compound, symmetry, system, functional, remark, result
monoclinic HfO2, P21/c, "N on O's site next to interstitial H, on the O site with 3 Hf neighbours at a mean 2.08 Å, net spin 1 μB at charge +1 and 0 μB at charge 0", r2SCAN + one-dimensional multiphonon theory with HSE06 coupling, "one charge is never the lowest (negative U); the host also self-traps holes; from an extrapolated curve; other routes probably dominate; such values missed their lab check badly, and real capture can be far faster", "σp (direct multiphonon, 300 K, q = 0) 5.6e-18 cm²"
4H-silicon carbide, "P6_3mc, No. 186", "C-site vacancy adjacent to Cl on the C site, on the hexagonal site of C and the hexagonal site of C, net spin 1 μB at charge 0 and 0 μB at charge -1", r2SCAN + one-dimensional multiphonon theory with HSE06 coupling, "from an extrapolated curve; other routes probably dominate; such values missed their lab check badly, and real capture can be far faster", "σp (direct multiphonon, 300 K, q = -1) 5e-24 cm²"
beta-Ga2O3, C2/m, "vacancy of O next to a vacancy of O, on the O site with 3 Ga neighbours at a mean 1.87 Å and the O site with 3 Ga neighbours at a mean 1.87 Å, net spin 1 μB at charge +1 and 0 μB at charge 0, in a metastable form at charge +1", HISS + one-dimensional multiphonon theory with HSE06 coupling, "one charge is never the lowest (negative U); the host also self-traps holes; from an extrapolated curve; depends on where the coupling is taken; such values missed their lab check badly, and real capture can be far faster", "σp (direct multiphonon, 300 K, q = 0) 7.7e-19 cm²"
diamond cubic silicon, "Fd-3m, No. 227", "interstitial Re, net spin 1 μB at charge 0 and 2 μB at charge -1", HISS + one-dimensional multiphonon theory with HSE06 coupling, "the spin is unsure; such values missed their lab check badly, and real capture can be far faster", "direct non-radiative multiphonon capture cross-section for electrons at 300 K, defect initially in charge state 0 5.6e-16 cm²"
β-silicon nitride, -, "Ir on the Si site, net spin 0 μB at charge -3 and 1 μB at charge -4", r2SCAN + one-dimensional multiphonon theory with HSE06 coupling, "an unsure charge correction; other routes probably dominate; the repulsion is overstated; such values missed their lab check badly, and real capture can be far faster", "direct non-radiative multiphonon capture cross-section for electrons at 300 K, defect initially in charge state -3 3e-23 cm²"
wurtzite gallium nitride, -, "Sb on the N site, net spin 1 μB at charge +3 and 2 μB at charge +2", HSE06 + one-dimensional multiphonon theory, "the spin is unsure; a lower electronic state was found; one vibration describes it poorly; from an extrapolated curve; other routes probably dominate; such values missed their lab check badly, and real capture can be far faster", "direct non-radiative multiphonon capture cross-section for electrons at 300 K, defect initially in charge state +3 4.1e-17 cm²; direct non-radiative multiphonon capture cross-section for electrons at 150 K, defect initially in charge state +3 1.3e-17 cm²; direct non-radiative multiphonon capture cross-section for electrons at 450 K, defect initially in charge state +3 1.3e-16 cm²; electron capture coefficient Cn at 300 K by direct multiphonon capture, initial charge state +3 1.1e-09 cm³/s; thermal activation energy of σn near 300 K, electron capture at q = +3 0.07 eV"
IGZO (InGaZnO4), "P2/m, No. 10", "interstitial F, with its cations ordered, net spin 3 μB at charge +2 and 2 μB at charge +1, in a metastable form at charge +1", HISS + one-dimensional multiphonon theory with HSE06 coupling, "the same atoms are lower as another defect; from an extrapolated curve; other routes probably dominate; such values missed their lab check badly, and real capture can be far faster", "direct non-radiative multiphonon capture cross-section for electrons at 300 K, defect initially in charge state +2 1.1e-22 cm²"
α-quartz silica, "P3_221, No. 154", "Br on the O site, net spin 1 μB at charge 0 and 0 μB at charge -1", r2SCAN + one-dimensional multiphonon theory with HSE06 coupling, "other routes probably dominate; such values missed their lab check badly, and real capture can be far faster", "σp (direct multiphonon, 300 K, q = -1) 6.5e-21 cm²"
HfZrO4, Pc, "vacancy of O, on the O site with 2 Hf + 2 Zr neighbours at a mean 2.19 Å, net spin 0 μB at charge 0 and 1 μB at charge -1, in a metastable form at charge 0", HSE06 + one-dimensional multiphonon theory, "from an extrapolated curve; near or past the s-wave limit, so it only shows fast capture; such values missed their lab check badly, and real capture can be far faster", "direct non-radiative multiphonon capture cross-section for electrons at 300 K, defect initially in charge state 0 2e-14 cm²; direct non-radiative multiphonon capture cross-section for electrons at 150 K, defect initially in charge state 0 3.1e-14 cm²; direct non-radiative multiphonon capture cross-section for electrons at 450 K, defect initially in charge state 0 1.6e-14 cm²; electron capture coefficient Cn at 300 K by direct multiphonon capture, initial charge state 0 1.8e-07 cm³/s; thermal activation energy of σn near 300 K, electron capture at q = 0 -0.02 eV"
monoclinic zirconia, "P2_1/c, No. 14", "Cr on the Zr site, net spin 0 μB at charge +2 and 1 μB at charge +1", HSE06 + one-dimensional multiphonon theory, "the same atoms are lower as another defect; the spin is unsure; a lower electronic state was found; the host also self-traps holes; such values missed their lab check badly, and real capture can be far faster", "σp (direct multiphonon, 300 K, q = +1) 3.3e-20 cm²; σp (direct multiphonon, 150 K, q = +1) 6.8e-22 cm²; σp (direct multiphonon, 450 K, q = +1) 2e-19 cm²; nonradiative hole capture coefficient at 300 K, direct multiphonon emission, for a centre initially in charge state +1 2.1e-13 cm³/s; apparent activation energy Eσ for hole capture at charge +1, from the cross-section near 300 K 0.13 eV"
zincblende zinc selenide, "F-43m, No. 216", "Ni on the Zn site, net spin 2 μB at charge 0 and 1 μB at charge -1", DD-r2SCAN + one-dimensional multiphonon theory with HSE06 coupling, "other routes probably dominate; such values missed their lab check badly, and real capture can be far faster", "direct non-radiative multiphonon capture cross-section for electrons at 300 K, defect initially in charge state 0 3.1e-20 cm²"
diamond-cubic Ge, Fd-3m, "Bi on Ge's site next to a vacancy of Ge, net spin 1 μB at charge -2 and 0 μB at charge -3", HISS + one-dimensional multiphonon theory with HSE06 coupling, "other routes probably dominate; such values missed their lab check badly, and real capture can be far faster", "direct non-radiative multiphonon capture cross-section for electrons at 300 K, defect initially in charge state -2 5e-18 cm²"
alpha-Al2O3, R-3c, "Sb on Al's site, net spin 1 μB at charge -3 and 0 μB at charge -4, in a metastable form at charge -4", DD-r2SCAN + one-dimensional multiphonon theory with HSE06 coupling, "one charge is never the lowest (negative U); an unsure charge correction; the repulsion is overstated; depends on where the coupling is taken; such values missed their lab check badly, and real capture can be far faster", "direct non-radiative multiphonon capture cross-section for electrons at 300 K, defect initially in charge state -3 2.2e-23 cm²"